hexagonal calcium telluride (P63/mmc) by PBEsol → wavenumber of the lowest-lying optical phonon at the Brillouin zone centre (negative if imaginary) 55.08 cm^-1, direction-averaged optical dielectric constant 5.123, direction-averaged n(0) 2.263, Δn (n_e − n_o) 0.275
trigonal ordered AlAs0.5Sb0.5 (P3m1) by PBE → wavenumber of the lowest-lying optical phonon at the Brillouin zone centre (negative if imaginary) 56.63 cm^-1
trigonal Zn3SSeTe (P3m1) by PET-OMat-S (machine-learned potential) → wavenumber of the lowest-lying optical phonon at the Brillouin zone centre (negative if imaginary) 30.14 cm^-1
fluorite-type CuAl2 (Fm-3m), under biaxial strain of +1.5% in the (001) plane by PBE → wavenumber of the lowest-lying optical phonon at the Brillouin zone centre (negative if imaginary) 243.5 cm^-1
rhombohedral VTaLi2S6 (R3) by PET-OMAD-S (machine-learned potential) → wavenumber of the lowest-lying optical phonon at the Brillouin zone centre (negative if imaginary) -52.08 cm^-1
MgZnO2 (Pmc21), +0.8% uniaxial strain along [100] by rigid-ion Morse (force field) → wavenumber of the lowest-lying optical phonon at the Brillouin zone centre (negative if imaginary) 98.56 cm^-1
trigonal Ga2Li2SSe3 (P3m1), lattice parameters set to In2Ga2SSe3 values by PBE+D3(BJ) → wavenumber of the lowest-lying optical phonon at the Brillouin zone centre (negative if imaginary) -126.4 cm^-1
trigonal ordered CdS0.5Se0.5 (P3m1) by PBE → wavenumber of the lowest-lying optical phonon at the Brillouin zone centre (negative if imaginary) 35.71 cm^-1
trigonal Sn3S2Te (P-3m1), lattice parameters set to Pb3S2Te values by r2SCAN → wavenumber of the lowest-lying optical phonon at the Brillouin zone centre (negative if imaginary) -112.0 cm^-1
rhombohedral AlCuNBr (R3m) by PET-OMat-S (machine-learned potential) → wavenumber of the lowest-lying optical phonon at the Brillouin zone centre (negative if imaginary) 64.52 cm^-1
SnSi4Ge5 (Imm2) by GFN1-xTB (tight binding) → wavenumber of the lowest-lying optical phonon at the Brillouin zone centre (negative if imaginary) 45.17 cm^-1
orthorhombic yttrium tantalate (Pmn21) by SevenNet-0 (machine-learned potential) → wavenumber of the lowest-lying optical phonon at the Brillouin zone centre (negative if imaginary) 20.62 cm^-1
PbCaSn2O6 (P4/mmm) by MACE-MPA-0 (machine-learned potential) → wavenumber of the lowest-lying optical phonon at the Brillouin zone centre (negative if imaginary) -128.5 cm^-1
cubic trichromium silicide (Fm-3m) by PBEsol → wavenumber of the lowest-lying optical phonon at the Brillouin zone centre (negative if imaginary) 187.1 cm^-1
tetragonal WSi2 (I4/mmm), -1% biaxial strain in the (100) plane by revPBE → wavenumber of the lowest-lying optical phonon at the Brillouin zone centre (negative if imaginary) 256.3 cm^-1
C15 Zn2Zr by MACE-MPA-0 (machine-learned potential) → wavenumber of the lowest-lying optical phonon at the Brillouin zone centre (negative if imaginary) 92.78 cm^-1